DFT results

formula & symmetry & system & functional & enthalpy of formation [eV atom⁻¹] & experimental value \\
\hline
NaCaAs & Pnma & - & r2SCAN+rVV10 & -1.01 & - \\
beryllium difluoride & I-4 & without spin polarization & r2SCAN+rVV10 & -3.48 & BeF2 (amorphous): formation enthalpy -244.3 kcal/mol (298 K, glassy) \\
NaAuHfTe3 & P21/m & - & r²SCAN & -0.81 & - \\
K2Cd(N3)4 & P-4 & - & r²SCAN & 0.14 & - \\
Rb4Cu2Mg5S8 & P-42m & - & r²SCAN & -1.36 & - \\
Th2Pt5In4 & I4/mmm & - & r²SCAN & -0.78 & - \\
MgPtSi & P-62m & - & r²SCAN & -0.72 & - \\
RbPtAuSe2 & Cmcm & - & r2SCAN+rVV10 & -0.62 & - \\
Ra2MnCl6 & R-3 & - & r²SCAN & -2.45 & - \\
Li3Tm & Fm-3m & - & GGA-PBE & 0.23 & - \\
Rh2Sb & Fm-3m & - & r2SCAN+rVV10 & -0.35 & - \\
tetragonal dimagnesium cobalt pentahydride & - & - & r2SCAN+rVV10 & -0.31 & formation enthalpy -215 kJ/mol, or -0.279 eV/atom \\